compound  space group  theory  remark  mixing energy relative to V5Ru3 and Nb5Ru3 in the Cmmm structure [meV atom⁻¹]
Nb2V3Ru3  Cmmm  DFT-r2SCAN  doubtful  44.64